DFT results

compound & case & theory & remark & result \\
\hline
free pair of neutral helium and antimony atoms & lowest-lying state found, measured from the free-atom dissociation limit & scalar-relativistic PBE0 & not checked against measurements & energy relative to the separated atoms at R = 1.4 Å 5.027 eV; energy relative to the separated atoms at R = 1.5 Å 3.747 eV; energy relative to the separated atoms at R = 1.6 Å 2.935 eV; energy relative to the separated atoms at R = 1.8 Å 2.085 eV; energy relative to the separated atoms at R = 2 Å 1.380 eV; energy relative to the separated atoms at R = 2.2 Å 0.789 eV \\
an isolated pair of neutral Na and K atoms & lowest electronic state found, relative to the separate atoms & scalar-relativistic MP2 & not checked against measurements & energy relative to the separated atoms at R = 1.5 Å 10.06 eV; energy relative to the separated atoms at R = 1.6 Å 6.993 eV; energy relative to the separated atoms at R = 1.8 Å 3.504 eV; energy relative to the separated atoms at R = 2 Å 1.839 eV; energy relative to the separated atoms at R = 2.2 Å 0.956 eV; energy relative to the separated atoms at R = 2.4 Å 0.420 eV \\
free pair of neutral selenium and molybdenum atoms & lowest-lying state found, measured from the free-atom dissociation limit & scalar-relativistic MP2 & not checked against measurements & energy relative to the separated atoms at R = 1.8 Å 0.617 eV; energy relative to the separated atoms at R = 2 Å -2.167 eV; energy relative to the separated atoms at R = 2.2 Å -2.695 eV \\
free pair of neutral silicon and nickel atoms & lowest-lying state found, measured from the free-atom dissociation limit & scalar-relativistic r²SCAN & not checked against measurements & energy relative to the separated atoms at R = 0.2 Å 7484.0 eV; energy relative to the separated atoms at R = 0.25 Å 4746.2 eV; energy relative to the separated atoms at R = 0.3 Å 3096.0 eV; energy relative to the separated atoms at R = 0.35 Å 2096.6 eV; energy relative to the separated atoms at R = 0.4 Å 1461.4 eV; energy relative to the separated atoms at R = 0.45 Å 1045.9 eV \\
free pair of neutral argon and niobium atoms & lowest-lying state found, measured from the free-atom dissociation limit & scalar-relativistic Hartree-Fock & not checked against measurements & energy relative to the separated atoms at R = 2 Å 3.518 eV; energy relative to the separated atoms at R = 2.2 Å 1.660 eV; energy relative to the separated atoms at R = 2.4 Å 0.816 eV; energy relative to the separated atoms at R = 2.6 Å 0.440 eV; energy relative to the separated atoms at R = 2.8 Å 0.268 eV \\
free pair of neutral titanium and strontium atoms & lowest-lying state found, measured from the free-atom dissociation limit & scalar-relativistic CCSD(T) & not checked against measurements & energy relative to the separated atoms at R = 0.9 Å 202.3 eV; energy relative to the separated atoms at R = 1 Å 131.5 eV; energy relative to the separated atoms at R = 1.1 Å 86.77 eV; energy relative to the separated atoms at R = 1.2 Å 57.80 eV; energy relative to the separated atoms at R = 1.3 Å 39.05 eV; energy relative to the separated atoms at R = 1.4 Å 26.53 eV \\
an isolated pair of neutral Xe and Lu atoms & lowest electronic state found, relative to the separate atoms & scalar-relativistic Hartree-Fock & not checked against measurements & energy relative to the separated atoms at R = 2.6 Å 1.963 eV; energy relative to the separated atoms at R = 2.8 Å 1.243 eV; energy relative to the separated atoms at R = 3 Å 0.785 eV; energy relative to the separated atoms at R = 3.25 Å 0.463 eV; energy relative to the separated atoms at R = 3.5 Å 0.280 eV; energy relative to the separated atoms at R = 3.75 Å 0.167 eV \\
an isolated pair of neutral Hg atoms & lowest electronic state found, relative to the separate atoms & scalar-relativistic LDA & not checked against measurements & energy relative to the separated atoms at R = 1 Å 392.3 eV; energy relative to the separated atoms at R = 1.1 Å 254.0 eV; energy relative to the separated atoms at R = 1.2 Å 165.6 eV; energy relative to the separated atoms at R = 1.3 Å 109.6 eV; energy relative to the separated atoms at R = 1.4 Å 73.29 eV; energy relative to the separated atoms at R = 1.5 Å 48.64 eV \\
free pair of neutral thallium and bismuth atoms & lowest-lying state found, measured from the free-atom dissociation limit & scalar-relativistic Hartree-Fock & not checked against measurements & energy relative to the separated atoms at R = 0.45 Å 8612.9 eV; energy relative to the separated atoms at R = 0.5 Å 6052.6 eV; energy relative to the separated atoms at R = 0.6 Å 3261.3 eV; energy relative to the separated atoms at R = 0.7 Å 1889.1 eV; energy relative to the separated atoms at R = 0.8 Å 1136.3 eV; energy relative to the separated atoms at R = 0.9 Å 706.9 eV \\
an isolated pair of neutral Zn and As atoms & lowest electronic state found, relative to the separate atoms & scalar-relativistic r²SCAN & not checked against measurements & energy relative to the separated atoms at R = 1.2 Å 39.81 eV; energy relative to the separated atoms at R = 1.3 Å 25.31 eV; energy relative to the separated atoms at R = 1.4 Å 16.05 eV; energy relative to the separated atoms at R = 1.5 Å 10.04 eV; energy relative to the separated atoms at R = 1.6 Å 6.117 eV; energy relative to the separated atoms at R = 1.8 Å 1.936 eV \\
an isolated pair of neutral C and P atoms & lowest electronic state found, relative to the separate atoms & scalar-relativistic MP2 & not checked against measurements & energy relative to the separated atoms at R = 0.3 Å 971.4 eV; energy relative to the separated atoms at R = 0.35 Å 673.5 eV; energy relative to the separated atoms at R = 0.4 Å 477.6 eV; energy relative to the separated atoms at R = 0.45 Å 346.6 eV; energy relative to the separated atoms at R = 0.5 Å 257.6 eV; energy relative to the separated atoms at R = 0.6 Å 152.1 eV \\
an isolated pair of neutral N and Cr atoms & lowest electronic state found, relative to the separate atoms & scalar-relativistic CCSD(T) & not checked against measurements & energy relative to the separated atoms at R = 0.8 Å 57.79 eV; energy relative to the separated atoms at R = 0.9 Å 30.63 eV; energy relative to the separated atoms at R = 1 Å 15.57 eV; energy relative to the separated atoms at R = 1.1 Å 6.808 eV; energy relative to the separated atoms at R = 1.2 Å 1.604 eV; energy relative to the separated atoms at R = 1.3 Å -1.367 eV \\
free pair of neutral copper and lanthanum atoms & lowest-lying state found, measured from the free-atom dissociation limit & scalar-relativistic ωB97M-V & not checked against measurements & energy relative to the separated atoms at R = 2.2 Å -0.842 eV \\
free pair of neutral fluorine and osmium atoms & lowest-lying state found, measured from the free-atom dissociation limit & scalar-relativistic MP2 & not checked against measurements & energy relative to the separated atoms at R = 0.25 Å 6545.5 eV; energy relative to the separated atoms at R = 0.3 Å 4216.0 eV; energy relative to the separated atoms at R = 0.6 Å 537.9 eV; energy relative to the separated atoms at R = 0.7 Å 295.8 eV \\
an isolated pair of neutral Te and Pt atoms & lowest electronic state found, relative to the separate atoms & scalar-relativistic PBE0 & not checked against measurements & energy relative to the separated atoms at R = 0.4 Å 8694.9 eV; energy relative to the separated atoms at R = 0.45 Å 6054.8 eV; energy relative to the separated atoms at R = 0.5 Å 4367.6 eV; energy relative to the separated atoms at R = 0.6 Å 2439.9 eV; energy relative to the separated atoms at R = 0.7 Å 1407.8 eV; energy relative to the separated atoms at R = 0.8 Å 835.2 eV \\
free pair of neutral germanium and lutetium atoms & lowest-lying state found, measured from the free-atom dissociation limit & scalar-relativistic PBE0 & not checked against measurements & energy relative to the separated atoms at R = 1.4 Å 29.03 eV; energy relative to the separated atoms at R = 1.5 Å 18.61 eV; energy relative to the separated atoms at R = 1.6 Å 11.76 eV; energy relative to the separated atoms at R = 1.8 Å 4.129 eV; energy relative to the separated atoms at R = 2 Å 0.702 eV; energy relative to the separated atoms at R = 2.2 Å -1.274 eV \\